SiGe7N16 in R-3, rhombohedral by DFT (r2SCAN) (remark: doubtful) -> electron effective mass 0.53 m_0
CoTeI in P2_1/m, monoclinic by r²SCAN+rVV10 (remark: doubtful) -> electron effective mass 0.48 m_0